Calculated properties

HSE run on half-Heusler TiPtGe finished: computed lowest direct bandgap = 2.55 eV
r²SCAN+rVV10, from the Fermi surface run on rhombohedral Hf2Te3 (space group R3m, no. 160) finished: average unscreened plasma frequency = 1.57 eV
r²SCAN+rVV10 run on cubic Mg8CuAg7Sb8 (space group F-43m, no. 216) finished: bulk elastic modulus = 69 GPa
r²SCAN run on tetragonal Pt2ZrO6 (space group P42/mnm, no. 136) finished: E_form = -1.60 eV per atom
r²SCAN run on tetragonal LiBaO (space group P4/nmm, no. 129) finished: computed electronic band gap = 0.00 eV
linear response in r²SCAN run on hexagonal Ge2Mo2N5 (space group P63/mmc, no. 194) finished: λep = 0.37
r²SCAN+rVV10 run on trigonal AlGe2Si2As (space group P3m1, no. 156) finished: crystallographic density Dx = 3.86 g cm⁻³, cohesion energy = 4.25 eV per atom
r²SCAN run on orthorhombic Pt2IrTeSe5 (space group Pnma, no. 62) finished: r2SCAN BTE mean free path Λ50 at 50% thermal conductivity accumulation at room temperature = 115.2 nm, mean κ_lat at room temperature with no phonon–isotope scattering (r2SCAN phonon BTE) = 22.40 W m⁻¹ K⁻¹, four-phonon (4ph) share of scattering among the phonons responsible for heat transport at room temperature from the Peierls–Boltzmann equation in r2SCAN = 5.8 %
r²SCAN+rVV10 run on Bi2O3 (space group Pbca) finished: modulus of rigidity (G) = 26 GPa, Young's modulus (Y) = 63 GPa [observed: Bi2O3 (β (tetragonal)): Young's modulus 90 GPa (490 nm film on fused quartz, (021) oriented, nanoindentation)]
r²SCAN run on monoclinic TiMoC2 (space group C2/m, no. 12) finished: total magnetic moment per atom = 0.00 Bohr magnetons per atom
GGA-PBEsol run on TiVC2 (space group Pmmn), (010) surface finished: surface energy per unit area = 1.61 J/m²
r²SCAN run on B19 MoIr (space group Pmma, no. 51) finished: E_form = -0.34 eV per atom
r²SCAN run on LaMgPt (space group P-62m) finished: avg. imaginary dielectric constant from band-to-band transitions (800–2500 nm) = 38.1, average 700–1350 nm optical absorption per particle volume for a small spherical nanoparticle in water = 5.9 μm² per μm³, average 400–700 nm optical absorption per particle volume for a small spherical nanoparticle in water = 24.8 μm² per μm³
r²SCAN run on cubic Bi13O20 (space group P23, no. 195) finished: crystallographic density Dx = 9.17 g cm⁻³, energy above the lowest-energy combination of other phases = 24 meV/atom, cohesion energy = 3.87 eV per atom
r²SCAN+rVV10 with independent particles and HSE06's gap run on tetragonal HgCdTe2 (space group P-4m2, no. 115) finished: spread in the absorption edge across light polarizations = 0.01 eV, high-frequency dielectric constant ε∞ in the independent-particle approximation = 9.58, theoretical maximum solar cell efficiency for a film 500 nm thick = 22.9 %, α at λ = 589 nm = 10.02 per μm
r²SCAN run on triclinic Be2AlVO6 (space group P-1, no. 2) finished: E_form = -2.81 eV per atom
r²SCAN run on cubic Ca3SbO (space group Pm-3m, no. 221) finished: modulus of rigidity (G) = 36 GPa, Young's modulus (Y) = 90 GPa
r²SCAN run on monoclinic Ir2Pt3P10 (space group P21/c, no. 14) finished: κL along a at room temperature (BTE, r2SCAN) = 35.87 W m⁻¹ K⁻¹, κ_lat,b (300 K, BTE, r2SCAN) = 50.23 W m⁻¹ K⁻¹, lattice thermal conductivity along [001] at room temperature obtained by solving the BTE with r2SCAN force constants = 47.49 W m⁻¹ K⁻¹, r2SCAN BTE mean free path Λ50 at 50% thermal conductivity accumulation at room temperature = 250.9 nm, mean κ_lat at room temperature with no phonon–isotope scattering (r2SCAN phonon BTE) = 45.12 W m⁻¹ K⁻¹, four-phonon (4ph) share of scattering among the phonons responsible for heat transport at room temperature from the Peierls–Boltzmann equation in r2SCAN = 1.9 %
Meep, on r²SCAN run on cubic Zr2RhIr3Zn2 (space group Pn-3m, no. 224) finished: wire-grid polarizer extinction ratio at 365 nm = 41.7 dB, WGP transmission T (λ = 365 nm) = 62 %
r²SCANh run on monoclinic Ga2GeSi2As2Se2 (space group C2, no. 5) finished: computed electronic band gap = 1.94 eV
MS2 run on orthorhombic KBiTi2O6 (space group Pma2, no. 28) finished: E_form = -2.54 eV per atom
r²SCAN+rVV10 run on tetragonal K2CuV2O7 (space group P-421m, no. 113) finished: maximum local magnetic moment = 0.65 μ_B, magnetization = 0.00 T, energy of the lowest non-ferromagnetic order relative to the ferromagnetic state = -1 meV per magnetic atom
rVV10 run on rhombohedral In2SbTe4 (space group R-3m, no. 166) finished: total magnetic moment per atom = 0.00 Bohr magnetons per atom
r²SCAN run on cubic Ir4ZnAl3 (space group Im-3m, no. 229) finished: crystallographic density Dx = 14.16 g cm⁻³, cohesion energy = 5.97 eV per atom, D(EF) = 0.139 per eV per atom